First-principles data

r2SCAN meta-GGA predicts that Pb3SSe2 (C2/c) (remark: without LO-TO splitting) has an ω$_{max}$(Γ) of 183 1/cm.
PET-OMat-S (machine-learned potential) predicts that KCdP (P6$_3$/mmc, hexagonal) has a stiffness matrix element C44 of 11.82 GPa, a Hill-averaged Poisson ratio of 0.228, a longitudinal acoustic velocity (polycrystalline average) of 3.916 km/s, a transverse acoustic velocity v$_T$ in polycrystalline form of 2.324 km/s and a θ$_D$^el of 249.6 K.
r2SCAN meta-GGA predicts that ordered Hg$_{0.6}$Zn$_{0.4}$S$_{0.8}$Te$_{0.2}$ (R3m, rhombohedral) has a calculated density of 6.531 g/cm3, a mean NN distance of 2.458 Å, a unit-cell parameter a of 4.139 Å, a c of 50.83 Å and a mean distance d$_{avg}$ of the 4 nearest atoms from the Hg site of 2.580 Å.
vdW-DF-cx gives Hf3Si2 (P4/mbm) (+1% biaxial strain in the (001) plane, other dimensions held) an electronic DOS in a window of about ±0.2 eV centered on the Fermi energy of 0.721 states/eV per atom, a strain energy per atom of 3.906 meV per atom and an average in-plane stress (tensile positive) of 3.514 GPa.
r2SCAN meta-GGA gives orthorhombic Cu$_2$GeSe$_3$ a unit-cell parameter a of 3.987 Å, a b of 11.72 Å, a c of 5.538 Å, a calculated density of 5.602 g/cm3, a mean NN distance of 2.386 Å and a minimum first-shell distance around Se of 2.376 Å. In the lab, it shows a = 5.589, c = 5.485 Å (298 K, on the paper's own axes) and a density of 5.57 g/cm³.
DFT (PBEsol) predicts that MgHgO2 (R-3m) has a static relative permittivity of 9.
HSEsol gives SrMoO4 (I41/amd) a computed bandgap of 5.4 eV.
r2SCAN meta-GGA gives BaTeI (Immm) (remark: without LO-TO splitting) an ω$_{max}$(Γ) of 188 1/cm.